{"formula": "CuPt-ordered InGaSb2", "sg": "R3m", "case": "(0001) in-plane biaxial strain of -0.8%", "xc": "DFT-PBE", "energy relative to the unstrained cell [meV/atom]": 1.511, "mean in-plane stress, positive in tension [GPa]": -0.740}
{"formula": "CoAgAl", "sg": "P3m1", "case": "(0001)-plane biaxial strain: +2.4%, cell clamped out of plane", "xc": "CHGNet 0.3.0 (machine-learned potential)", "energy relative to the unstrained cell [meV/atom]": 15.67, "mean in-plane stress, positive in tension [GPa]": 6.595}
{"formula": "LiCu3Al4O8", "sg": "C2", "case": "(010)-plane biaxial strain: -1.5%, cell clamped out of plane", "xc": "SevenNet-l3i5 (machine-learned potential)", "energy relative to the unstrained cell [meV/atom]": 4.621, "mean in-plane stress, positive in tension [GPa]": -4.333}
{"formula": "Ti4Mo4C5", "sg": "Cm", "case": "+2% biaxial strain in the (010) plane", "xc": "PET-OMAD-S (machine-learned potential)", "energy relative to the unstrained cell [meV/atom]": 11.78, "mean in-plane stress, positive in tension [GPa]": 7.806}
{"formula": "PdIr", "sg": "R-3m", "case": "+2.4% biaxial strain in the (0001) plane", "xc": "PET-OMat-S (machine-learned potential)", "energy relative to the unstrained cell [meV/atom]": 22.98, "mean in-plane stress, positive in tension [GPa]": 9.804}
{"formula": "kesterite copper zinc tin selenide", "sg": "I-4", "case": "-3% uniaxial deformation along [001]", "xc": "DFT-PBE", "energy relative to the unstrained cell [meV/atom]": 2.869, "uniaxial stress, positive in tension [GPa]": -1.197}
{"formula": "Bi3SbTe6", "case": "sheet, +1% biaxial strain in its plane", "xc": "PET-OMat-S (machine-learned potential)", "energy relative to the unstrained cell [meV/atom]": 1.277, "mean in-plane stress, positive in tension [N/m]": 0.595}
{"formula": "SnGe4SSe4", "sg": "C2/m", "case": "(001) in-plane biaxial strain of +1.5%", "xc": "rev-vdW-DF2", "energy relative to the unstrained cell [meV/atom]": 3.616, "mean in-plane stress, positive in tension [GPa]": 1.647}
{"formula": "orthorhombic nickel monogermanide", "case": "+4.5% [100]/[010] shear strain", "xc": "PET-MAD-S 1.6 (machine-learned potential)", "energy relative to the unstrained cell [meV/atom]": 9.009, "shear stress [GPa]": 4.829}
{"formula": "RhSi", "sg": "P21/c", "case": "-2.25% biaxial strain in the (001) plane", "xc": "DFT-PBE", "remark": "doubtful", "energy relative to the unstrained cell [meV/atom]": 16.06}
{"formula": "indium trifluoride", "sg": "Pm-3m", "case": "(001) in-plane biaxial strain of -3.6%", "xc": "MACE-MPA-0 (machine-learned potential)", "energy relative to the unstrained cell [meV/atom]": 35.90, "mean in-plane stress, positive in tension [GPa]": -9.562}
{"formula": "CdZnIn4O8", "sg": "F-43m", "case": "+1.5% uniaxial deformation along [001]", "xc": "MACE-MPA-0 (machine-learned potential)", "energy relative to the unstrained cell [meV/atom]": 0.974, "uniaxial stress, positive in tension [GPa]": 1.515}
{"formula": "indium pyrosilicate", "sg": "C2/m", "case": "-2.4% uniaxial deformation along [100]", "xc": "PBE+D3", "energy relative to the unstrained cell [meV/atom]": 4.325, "uniaxial stress, positive in tension [GPa]": -4.651}
{"formula": "In2PAs", "sg": "P3m1", "case": "+2% biaxial strain in the (0001) plane", "xc": "PET-OMat-S+D3(BJ) (machine-learned potential)", "energy relative to the unstrained cell [meV/atom]": 8.019, "mean in-plane stress, positive in tension [GPa]": 2.309}
{"formula": "NbWV2O8", "sg": "P2/m", "case": "+2% [100] uniaxial strain, lateral dimensions fixed", "xc": "PET-OMat-S (machine-learned potential)", "remark": "doubtful: it relaxed to a cell whose proportions differ from the given one's by over 8%", "energy relative to the unstrained cell [meV/atom]": 3.530, "uniaxial stress, positive in tension [GPa]": 4.814}
{"formula": "GeBiGa3Te7", "sg": "P3m1", "case": "(0001) in-plane biaxial strain of +1.5%", "xc": "rVV10", "energy relative to the unstrained cell [meV/atom]": 2.069, "mean in-plane stress, positive in tension [GPa]": 0.631}
{"formula": "In3GaN3As", "sg": "Amm2", "case": "+4.5% [001]/[100] shear strain", "xc": "revPBE+D3(BJ)", "energy relative to the unstrained cell [meV/atom]": 5.544, "shear stress [GPa]": 2.298}
{"formula": "Zr2S3Se", "case": "2D sheet, in-plane strain: +0.8%, biaxial", "xc": "DFT-PBEsol", "energy relative to the unstrained cell [meV/atom]": 1.504, "mean in-plane stress, positive in tension [N/m]": 0.877}
{"formula": "Cd4Hg2STe5", "sg": "P3m1", "case": "+1% uniaxial deformation along [0001]", "xc": "Stillinger-Weber (force field)", "energy relative to the unstrained cell [meV/atom]": 0.600, "uniaxial stress, positive in tension [GPa]": 0.592}
{"formula": "Sn4GeS3Te2", "sg": "R3m", "case": "(0001) in-plane biaxial strain of +0.5%", "xc": "DFT-PBE", "energy relative to the unstrained cell [meV/atom]": 0.306, "mean in-plane stress, positive in tension [GPa]": 0.361}
{"formula": "Ba3Al2TiO8", "sg": "Cm", "case": "+1% biaxial strain in the (001) plane, other dimensions held", "xc": "DFT-PBEsol", "energy relative to the unstrained cell [meV/atom]": 1.370, "mean in-plane stress, positive in tension [GPa]": 1.739}
{"formula": "SnGeSi4", "sg": "Imm2", "case": "(001) in-plane biaxial strain of -1.5%", "xc": "PET-OMat-S (machine-learned potential)", "energy relative to the unstrained cell [meV/atom]": 4.194, "mean in-plane stress, positive in tension [GPa]": -1.960}
{"formula": "MoTiTe4", "sg": "P4/mmm", "case": "(001) in-plane biaxial strain of -0.75%", "xc": "SevenNet-0 (machine-learned potential)", "energy relative to the unstrained cell [meV/atom]": 1.316, "mean in-plane stress, positive in tension [GPa]": -1.108}
{"formula": "α-LiAlO2", "sg": "R-3m", "case": "+2.4% biaxial strain in the (0001) plane, other dimensions held", "xc": "DFT-PBEsol", "energy relative to the unstrained cell [meV/atom]": 13.10, "mean in-plane stress, positive in tension [GPa]": 10.86}
{"formula": "Sn2GeSi", "sg": "P3m1", "case": "+2% uniaxial deformation along [0001]", "xc": "DFT (LDA)", "remark": "doubtful", "energy relative to the unstrained cell [meV/atom]": 3.472}
{"formula": "NaAg4Br5", "sg": "C2/m", "case": "(001) in-plane biaxial strain of +2.4%", "xc": "MACE-MPA-0 (machine-learned potential)", "energy relative to the unstrained cell [meV/atom]": 3.304, "mean in-plane stress, positive in tension [GPa]": 0.802}
{"formula": "BiSbSe3", "case": "2D sheet, in-plane strain: +0.75%, biaxial", "xc": "PET-OMAD-S+D3(BJ) (machine-learned potential)", "energy relative to the unstrained cell [meV/atom]": 0.670, "mean in-plane stress, positive in tension [N/m]": 0.507}
{"formula": "GeSi2", "sg": "P-3m1", "case": "(0001) in-plane biaxial strain of +2.4%", "xc": "MACE-MPA-0 (machine-learned potential)", "energy relative to the unstrained cell [meV/atom]": 12.91, "mean in-plane stress, positive in tension [GPa]": 3.859}
{"formula": "LaAlSi", "sg": "I4_1md", "case": "(001) in-plane biaxial strain of -1.2%", "xc": "DFT (LDA)", "energy relative to the unstrained cell [meV/atom]": 3.307, "mean in-plane stress, positive in tension [GPa]": -2.095}
{"formula": "scandium orthoaluminate", "sg": "R3c", "case": "(0001) in-plane biaxial strain of -0.8%", "xc": "DFT (LDA)", "energy relative to the unstrained cell [meV/atom]": 2.041, "mean in-plane stress, positive in tension [GPa]": -4.150}
{"formula": "niobium monophosphide", "sg": "I4_1md", "case": "(001)-plane biaxial strain: +2.25%, cell clamped out of plane", "xc": "PET-OMat-S (machine-learned potential)", "energy relative to the unstrained cell [meV/atom]": 22.20, "mean in-plane stress, positive in tension [GPa]": 9.270}
{"formula": "CaGa2P2", "sg": "P6_3/mmc", "case": "(0001) in-plane biaxial strain of +0.8%", "xc": "DFT-PBE", "energy relative to the unstrained cell [meV/atom]": 1.103, "mean in-plane stress, positive in tension [GPa]": 1.146}